Calculated properties

amorphous Si3N4 with 4.3 NH2 and 4.3 NH per nm², etch step (*N)SiF3 + HF(g) + H2O(g) → *NH + H2O(g) + SiF4(g) (HF breaking the last Si-N back bond, with H2O as the proton's relay; once the site has reacted with 2 HF; the site also has a dative bond to *NH2), at the Si that starts bonded to F at 1.61, F at 1.61, F at 1.63, N at 1.72 and N at 2.15 Å, whose 1.72 Å bond breaks, 1.16 nm² cell | transition-state theory on r²SCAN+rVV10 (remark: this method missed its lab check on barriers; a higher saddle may lie on the way; its edge-sharing tetrahedra may be unusually reactive; one patch of a glass that a learned potential made; one site of one small amorphous model; the surface is metastable, as it has a lower form) | log10 of the rate constant in s⁻¹ for passage from the adsorbed state through the TS at 25 °C -9.7 | log10 of the rate constant in s⁻¹ for passage from the adsorbed state through the TS at 250 °C -0.6 | log10 of the rate constant in s⁻¹ for passage from the adsorbed state through the TS at 600 °C 4.3
4H-carborundum, C–O complex (C(Si)–O(C)), 4H polytype, charge 0, Cs symmetry, atom: the defect's C, with 3 C as neighbours | HSE06 at r²SCAN's lattice | highest local vibrational mode (LVM) frequency with only this atom allowed to move 787 1/cm
gas-phase reaction CH3CCC(CH3)O → CH3C(O)CCCH2 + H | rev-vdW-DF2//PBE0-D3(BJ) (remark: not checked against measurements) | reaction enthalpy at 298 K 359.3 kJ mol⁻¹
reaction Ni(dmap)* + H* → Ni* + Hdmap* on Ni-terminated δ-Ni2Si(100) (axes b < a < c), Hdmap: 1-dimethylamino-2-propanol, dmap: 1-dimethylamino-2-propoxide | harmonic transition-state theory on optB88-vdW//rev-vdW-DF2 (remark: the same calculation in rev-vdW-DF2 missed its lab check on barriers; the saddle is only one stage's, and another may be higher; DFT didn't follow the whole path) | log10(kf/s⁻¹) at 200 °C, per site at unit coverages -1.0 | log10(kf/s⁻¹) at 300 °C, per site at unit coverages 1.4 | log10(kf/s⁻¹) at 400 °C, per site at unit coverages 3.2 | log10(k_rev/s⁻¹) at 300 °C, per site at unit coverages 5.3
an O vacancy near the interface of amorphous Al2O3 on amorphous InGa3Zn2O8, 2.4 Å into the amorphous InGa3Zn2O8 from interface 1, at a site bonded to 2 Ga + 2 Zn, Fermi level at the VBM of amorphous InGa3Zn2O8, against O2 molecules | DFT (r2SCAN) (remark: one site in one model; includes a wider rearrangement of the stack; not converged with the cell's size; a lower structure may be missing; not checked against measurements) | E_f (q = +2) 0.50 eV
gas-phase reaction RhHF2 → RhF + HF | PBE0-D3(BJ) (remark: not checked against measurements; spin-orbit coupling is treated only roughly) | reaction enthalpy at 298 K 80.6 kJ mol⁻¹ | ΔS(298 K, 1 bar) for the reaction 122 J/(mol K)
gaseous Rh(CO)(PF3), name: carbonyl(trifluorophosphine)rhodium | ωB97X-D3(BJ) | Rh Hirshfeld charge 0.13 e | Hirshfeld (stockholder) charge of bound CO -0.09 e | Hirshfeld charge of the trifluorophosphine ligand -0.04 e | spin population (Hirshfeld) of the rhodium atom 0.74 | Hirshfeld spin population of the CO ligand 0.12 | Hirshfeld spin population on the trifluorophosphine ligand 0.13
inverse perovskite Ba3PbO, structure optimized with r2SCAN | LAK (remark: without dispersion, so weakly bound layers or chains may lie too far apart; its Fermi surface is small, so slight doping could change this greatly; it has a gap, or nearly one, in some functional, so may be no metal) | average Fermi velocity 4.71 ×10⁵ m/s
diamond-cubic germanium, substitutional Cr impurity (Cr(Ge)), q = -1, S = 3/2, without phonon–carrier scattering, n_def = 1×10²⁰ cm⁻³ | HSE06 (partly with r²SCAN force constants) + T-matrix and Boltzmann transport (remark: the same calculation in r2SCAN missed its lab check on dopants that give free carriers; leaves out scattering by the defect's spin or reorientation; from a small supercell, whose images affect the defect strongly) | LTC at room temperature with a 20 nm boundary MFP 6.63 W/m-K | LTC at room temperature with a 100 nm boundary MFP 11.8 W/m-K | LTC at room temperature with a 1000 nm boundary MFP 16.0 W/m-K
Si(111) with hydrogen termination, reaction BCl3(g) + H* → BCl2* + HCl(g) (exchange with a surface group; the two bonds swap partners) at a surface Si atom, periodic cell with a 1.15 nm² cross section | transition-state theory on HSE06-D3(BJ)//r²SCAN+rVV10 with a CCSD(T) cluster correction (remark: not checked against measurements) | lg(k/s⁻¹) for passage over the barrier from the adsorbed state at 800 °C 3.9
α-cristobalite SiO2(101) with 4.9 single Si-OH groups per nm², etch step (*O)3Si(OH) + H2O(g) + H2O(g) → (*O)2Si(OH)2 + *OH + H2O(g) (H2O breaking the Si-O back bond, with a second H2O as the proton's relay), lateral cell area of 1.63 nm² | ωB97M-V//r²SCAN+rVV10 with a CCSD(T) cluster correction (remark: r2SCAN+rVV10 missed its lab check on barriers; a better way to the gas may need less; a higher saddle may lie on the way) | overall barrier including desorption (largest rise from any state to a later one) 1.88 eV
gaseous SiH2(AsH3), name: (arsine)dihydridosilicon | binary-encounter-Bethe (BEB) theory on Hartree-Fock orbitals with an ωB97M-V threshold (remark: not checked against measurements) | Maxwellian EII rate coefficient at kT_e = 2 eV 8.2e-16 m³/s | Maxwellian EII rate coefficient at kT_e = 3 eV 4.7e-15 m³/s | Maxwellian EII rate coefficient at kT_e = 5 eV 2.3e-14 m³/s | Maxwellian EII rate coefficient at kT_e = 10 eV 9.2e-14 m³/s
amorphous InGaZnO4 (a-InGaZnO4), Zn atom (bonded to 4 O; to 5 O without the defect; 2.41 Å from the defect) at interstitial H (charge -1; as a hydroxyl; nearest metals Zn at 2.4 Å, Ga at 2.7 Å, In at 2.8 Å, In at 2.9 Å and Zn at 3.3 Å) | DFT (r2SCAN) (remark: not checked against measurements; a learned potential made the glass; metals trap two of the electrons, and in HSE06 such forms are almost never as stable as charge +1; includes a lasting rearrangement of the glass; without the cell's charged background, about 0.2 eV higher per unit of positive charge; with the core hole its sign may differ) | initial-state ΔBE(Zn 1s) vs. the Zn mean in the defect-free film 0.66 eV | Zn 1s binding energy shift without final-state effects, relative to the same atom in the absence of the defect 0.67 eV
reaction Ir(CH2CHCH2)3(g) + AlCl3(g) + 3 H2(g) → IrAl(s) + 9/2 C2H4(g) + 3 HCl(g) | rev-vdW-DF2 (remark: this method missed its lab check, putting depositions too far uphill) | ZPE-uncorrected reaction energy (electronic energies only) 0.99 eV | reaction free energy ΔG(T = 200 °C, pi = 1 bar for each gas) -1.08 eV | reaction free energy ΔG(T = 300 °C, pi = 1 bar for each gas) -1.52 eV | reaction free energy ΔG(T = 400 °C, pi = 1 bar for each gas) -1.96 eV
HfCl4 adsorbed on bare tetragonal SrTiO3(001), SrO-ended, coverage 0.83 per nm², intact | rev-vdW-DF2//r²SCAN+rVV10 (remark: not checked against measurements; the real surface's reconstruction is left out; a bond of the surface opens) | energy of adsorption, negative when adsorption is favorable -4.15 eV
pair of neutral Li and Co atoms in vacuum, lowest state identified, negative values mean the cobalt end is negative | scalar-relativistic r²SCAN | dipole moment at a separation of 1.3 Å -2.24 D | dipole moment at a separation of 1.4 Å -2.51 D | dipole moment at a separation of 1.5 Å -2.81 D | dipole moment at a separation of 1.6 Å -3.01 D | dipole moment at a separation of 1.8 Å -3.26 D | dipole moment at a separation of 2 Å -3.53 D
gas-phase reaction cyclo[C(CH2CH3)(SiH3)CHCHCHCH] → EtCp + SiH3 | rev-vdW-DF2//PBE0-D3(BJ) (remark: not checked against measurements) | reaction enthalpy at 298 K 262.6 kJ mol⁻¹
bare Cu(111) surface, RuO4 adsorbed on a full inhibitor layer of trichloro(propyl)silane (bound by Si(nPr)Cl3 → SiC3H7Cl2* + Cl*; 2.0 per nm²), less one molecule per cell,, lateral cell area: 1.48 nm² | transition-state theory on r²SCAN+rVV10 (remark: not checked against measurements; with estimated vibrations) | molecular desorption activation energy from the local Arrhenius slope at 250 °C 3.62 eV | log10 of the desorption prefactor of the molecularly adsorbed species in s⁻¹ at 250 °C 17.0 | log10 of the rate constant for non-dissociative desorption in s⁻¹ at 150 °C -26.1 | log10 of the rate constant for non-dissociative desorption in s⁻¹ at 250 °C -17.8 | log10 of the rate constant for non-dissociative desorption in s⁻¹ at 350 °C -12.2
a-InZnO (In:Zn = 1:3), O atom (neighbours Zn at 1.87 Å (which has 3 O), Zn at 2.06 Å (5 O), In at 2.09 Å (5 O), Zn at 2.13 Å (5 O); 2.45 Å from the defect) at an O vacancy (charge +2; the missing O was bonded to 1 In and 3 Zn; nearest metals Zn at 2.0 Å, Zn at 2.3 Å, In at 2.6 Å, Zn at 2.7 Å and Zn at 3.3 Å) | DFT (r2SCAN) (remark: not checked against measurements; a learned potential made the glass; without the cell's charged background, about 0.2 eV higher per unit of positive charge; with the core hole its sign may differ) | initial-state ΔBE(O 1s) vs. the O mean in the defect-free film 0.18 eV | O 1s binding energy shift without final-state effects, relative to the same atom in the absence of the defect 0.71 eV
α-aluminum(III) oxide, H interstitial (H(i)), in the q = -1 charge state | DFT (r2SCAN) | 2-atom average of the Al net atomic charge (Bader) at 1.6 Å from the defect center 2.50 e | 6-atom average of the O net atomic charge (Bader) at 2.1 Å from the defect center -1.68 e | 6-atom average of the Al net atomic charge (Bader) at 2.8 Å from the defect center 2.51 e | Bader charge of one O atom 3.3 Å from the defect center -1.68 e | 6-atom average of the O net atomic charge (Bader) at 3.5 Å from the defect center -1.67 e
gas-phase dissociative ionization e⁻ + Co(acac)2 → Co(acac) + acac⁺ (rearranged) + 2 e⁻, acac: acetylacetonato | ωB97M-V//ωB97X-D3(BJ) (remark: not checked against measurements) | thermodynamic threshold energy at 0 K 12.83 eV
V (single atom) / free-standing pristine 1L 1T-HfSe2, at the relaxed adatom position | r²SCAN+rVV10 (remark: this method missed its lab check) | atom–sheet distance, measured from the sheet's mid-plane 2.34 Å
LaAlO3 in its perovskite form, (111)-oriented film under 0% biaxial strain, space group Imma | DFT-LDA (remark: not checked against measurements) | E(strained) − E(stress-free) 0.1 meV per formula unit | mean in-plane stress (positive for tension) 0.3 GPa
gaseous RhBr(CO)3, name: bromotricarbonylrhodium | ωB97X-D3(BJ) | largest C–Rh–C bond angle 173 °
α-gallium mononitride, substitutional Si on the N site (Si(N)), total magnetic moment 2 μB for q = +1 and 1 μB for q = 0 | DFT (r2SCAN) (remark: one charge is never the lowest (negative U); the same atoms are lower as another defect; this method missed its lab check) | donor level (+/0) above Ev 0.71 eV | donor ionization energy (+/0) 1.66 eV [expt.: GaN (P63mc): defect level below the conduction band = 33 meV (for Si, donor, approximate), defect level below the conduction band = 0.4 eV (for Si, deep Si-associated trap, not the shallow donor)]
Sc3Ni2Si3 (Cmcm), r2SCAN structure, axes a < b < c | LAK | average Fermi velocity 4.04 ×10⁵ m/s
bixbyite scandium sesquioxide, substitutional Mo on the Sc site (Mo(Sc)), site 8a, first coordination shell 6 × O, average site–O distance 2.12 Å | r²SCAN with HSE06 band edges | zero-phonon line (ZPL) for electron capture at q = +2 3.01 eV | lattice reorganization energy λ (e⁻ capture, initial q = +2) 0.88 eV | mean energy of the phonons coupled to electron capture by a center of charge +2 80 meV | lower-bound Huang-Rhys factor for capture of an electron by the defect with charge +2 11.0 | classical NMP barrier (e⁻ capture, initial charge state +2) 1.28 eV | photoluminescence linewidth at room temperature for recombination of a conduction-band electron with the defect in charge state +2 0.66 eV
the reaction Ta(NH)I2* → Ta(HI)NI* on N-terminated ε-TaN(10-11) | harmonic transition-state theory on optB88-vdW//rev-vdW-DF2 (remark: the same calculation in rev-vdW-DF2 missed its lab check on barriers) | log10(kf/s⁻¹) at 200 °C -13.1 | log10(kf/s⁻¹) at 300 °C -8.4 | log10(kf/s⁻¹) at 400 °C -5.1 | decadic logarithm of the backward rate coefficient in s⁻¹ at 300 °C 7.4
tetragonal tungsten silicide (I4/mmm, no. 139), freestanding (110) thin film (t = 0.68 nm), 3 layers of atoms, upper face decorated with ordered oxygen adatoms (5.6 nm⁻²), J ∥ [1-10], T = 300 K | DFT (r2SCAN) (remark: not checked against measurements) | ballistic-limit G/W 6.07 G₀/nm | area-specific ballistic conductance G_bal/A 0.689 ×10¹⁵ S/m² | specific ballistic conductance (G/A) divided by its bulk value 5.26 | conductivity ratio σ/σ_bulk assuming equal, constant relaxation times 2.55 | ballistic conductance ratio G/G_clean (same crystallographic direction) 0.867
bare Ru(0001), ordered monolayer of the amine C6H7N (R-NH2 → RNH2*, R = phenyl), 3.97 molecules per nm², 2 per cell | optB88-vdW on rev-vdW-DF2 geometries (remark: not checked against measurements) | monolayer formation energy per molecule from the uncoated substrate and the vapor (negative values favorable) -1.35 eV
a-InGaO (In:Ga = 1:1), O atom (of those within 4 Å) whose 1s level changes most at an O vacancy (charge 0) | LAK with a full core hole on r²SCAN geometries (remark: such values missed their lab check; a learned potential made the glass; some sites may ionize in a larger cell; some sites aren't minima in HSE06; some sites include a lasting rearrangement of the glass) | maximum over 16 sites of the intensity-weighted mean energy of the O K-edge absorption in the 528–548 eV range, with 1 eV broadening and calibration to the measured ZnO peak 539.23 eV | 1-standard-deviation spread in the center of gravity of the O K-edge absorption spectrum over 16 sites 0.37 eV | site-averaged O K-edge onset shift ΔE_onset (16 sites, relative to the same atom in the defect-free cell) -0.26 eV | O K-edge XANES onset shift vs. the same atom without the defect (min of 16 sites) -0.64 eV | defect-induced shift of the O K-edge XAS onset for the same atom (highest of 16 sites) 0.20 eV | standard deviation (1σ) of the O K-edge absorption onset shift over 16 sites 0.27 eV
Co at the Σ3 (111)[1-10] symmetric tilt grain boundary in bcc W, one solute atom per 0.70 nm² | DFT (PBEsol) (remark: only its sign in r2SCAN was checked against measurements) | free-surface minus interface segregation energy per solute atom (Rice-Wang, negative = embrittling), with the most stable site on either fracture surface 0.57 eV